First-principles data

When TiNbSi2 [Pmmm, orthorhombic] is calculated with DFT-PBE, the lowest zone-center optical phonon frequency (negative if imaginary) is -74.00 cm⁻¹.
When GeSi7 [Pmm2, orthorhombic] (pressure: 1 GPa) is calculated with DFT-PBEsol, the lowest zone-center optical phonon frequency (negative if imaginary) is 103.3 cm⁻¹.
When HfV3O8 [P-4m2, tetragonal] is calculated with DFT-PBE, the lowest zone-center optical phonon frequency (negative if imaginary) is -130.9 cm⁻¹.
We ran PET-OMAD-S (machine-learned potential) on a two-dimensional crystal of NiPS3 (isotropic in-plane strain of +3%) and found that its lowest zone-center optical phonon frequency (negative if imaginary) is 58.30 cm⁻¹.
We ran DFT-PBE on CaGaGeH [P3m1] (-1% biaxial strain in the (0001) plane) and found that its lowest zone-center optical phonon frequency (negative if imaginary) is 139.4 cm⁻¹.
When WNi [P4/mmm, tetragonal] (ε_biax = -3.6% in the (001) plane, all other strains zero) is calculated with DFT-PBE, the lowest zone-center optical phonon frequency (negative if imaginary) is 199.2 cm⁻¹.
When Ni2InSb [Fm-3m] is calculated with DFT-PBEsol, the lowest zone-center optical phonon frequency (negative if imaginary) is 74.81 cm⁻¹.
When Hf2SnO6 [Immm, orthorhombic] is calculated with DFT-PBEsol, the lowest zone-center optical phonon frequency (negative if imaginary) is -180.4 cm⁻¹.
We ran DFT-PBEsol on Li2O [Pn-3m, cubic] and found that its lowest zone-center optical phonon frequency (negative if imaginary) is -75.65 cm⁻¹.
When ScCrH2 [Pmmm, orthorhombic] is calculated with PET-OMat-S (machine-learned potential), the lowest zone-center optical phonon frequency (negative if imaginary) is 161.1 cm⁻¹.
When c-TiS2 (pressure: 8 GPa) is calculated with PET-OMAD-S (machine-learned potential), the lowest zone-center optical phonon frequency (negative if imaginary) is 117.2 cm⁻¹.
When BAlSb2 [P-4m2, tetragonal] (+1.2% strain applied along the [110] axis) is calculated with MACE-MPA-0 (machine-learned potential), the lowest zone-center optical phonon frequency (negative if imaginary) is 80.70 cm⁻¹.
We ran MACE-MPA-0 (machine-learned potential) on In5GaSbAs5 [Cm] and found that its lowest zone-center optical phonon frequency (negative if imaginary) is 42.21 cm⁻¹.
We ran vdW-DF2 on NbWS4 [P-6m2, hexagonal] and found that its lowest zone-center optical phonon frequency (negative if imaginary) is 14.90 cm⁻¹.
When Al2AsSb [P3m1, trigonal] (+2% strain applied along the [1-100] axis) is calculated with PET-OMAD-S+D3(BJ) (machine-learned potential), the lowest zone-center optical phonon frequency (negative if imaginary) is 39.20 cm⁻¹.
We ran DFT (LDA) on chalcopyrite AgInSe2 ((001)-plane biaxial strain: -1%) and found that its lowest zone-center optical phonon frequency (negative if imaginary) is 27.25 cm⁻¹.
We ran DFT-PBE on a two-dimensional crystal of MoTe2 (isotropic in-plane strain of +3.6%) and found that its lowest zone-center optical phonon frequency (negative if imaginary) is 111.1 cm⁻¹.
We ran PET-OMAD-S+D3(BJ) (machine-learned potential) on a sheet of InGaTe2 and found that its lowest zone-center optical phonon frequency (negative if imaginary) is 32.38 cm⁻¹.
We ran DFT-PBE on LiHNb2O6 [R3, rhombohedral] and found that its lowest zone-center optical phonon frequency (negative if imaginary) is -1461 cm⁻¹, its average high-frequency dielectric constant is 6.010, its long-wavelength refractive index n∞ averaged over polarisation directions is 2.451 and its birefringence (ne − no) is -0.145.
We ran DFT-PBE on cubic CaTiO3 [Pm-3m, cubic] and found that its lowest zone-center optical phonon frequency (negative if imaginary) is -147.1 cm⁻¹.
We ran PW91 on theta-Al2O3 [C2/m] and found that its lowest zone-center optical phonon frequency (negative if imaginary) is 176.8 cm⁻¹.
When TiCu2Al [P4/mmm] is calculated with MACE-MPA-0 (machine-learned potential) (remark: doubtful: it relaxed to a cell whose proportions differ from the given one's by over 8%), the lowest zone-center optical phonon frequency (negative if imaginary) is 122.8 cm⁻¹.
When ceria (CeO2) [Fm-3m] (+1% uniaxial strain along [110]) is calculated with PET-OMat-S (machine-learned potential), the lowest zone-center optical phonon frequency (negative if imaginary) is 255.7 cm⁻¹.
When BaPd2PSb [P4mm] is calculated with MACE-MPA-0 (machine-learned potential), the lowest zone-center optical phonon frequency (negative if imaginary) is 70.96 cm⁻¹.
When Ga4PAs2Sb [Cm, monoclinic] is calculated with PET-OMAD-S (machine-learned potential), the lowest zone-center optical phonon frequency (negative if imaginary) is 52.91 cm⁻¹.
We ran r2SCAN+rVV10 on Bi3SbSe3Te3 [Pm, monoclinic] and found that its lowest zone-center optical phonon frequency (negative if imaginary) is 35.01 cm⁻¹.
We ran revPBE on Ir2ZnB2 [I4/mmm, tetragonal] and found that its lowest zone-center optical phonon frequency (negative if imaginary) is 129.3 cm⁻¹.
We ran MACE-MPA-0 (machine-learned potential) on La2ScCr [Pmm2] and found that its lowest zone-center optical phonon frequency (negative if imaginary) is -29.74 cm⁻¹.
We ran MACE-MPA-0 (machine-learned potential) on CsTiTeSe [Pmm2] and found that its lowest zone-center optical phonon frequency (negative if imaginary) is 16.81 cm⁻¹.
We ran PET-MAD-S 1.6+D3(BJ) (machine-learned potential) on marcasite RuP2 and found that its lowest zone-center optical phonon frequency (negative if imaginary) is 168.4 cm⁻¹.
We ran GFN1-xTB (tight binding) on PtMoSe4 [P2/m, monoclinic] (remark: doubtful: it relaxed to a cell whose proportions differ from the given one's by over 8%) and found that its lowest zone-center optical phonon frequency (negative if imaginary) is 26.54 cm⁻¹.
When InAs (ε_biax = +2.4% in the (111) plane, all other strains zero) is calculated with CHGNet 0.3.0 (machine-learned potential), the lowest zone-center optical phonon frequency (negative if imaginary) is 116.0 cm⁻¹.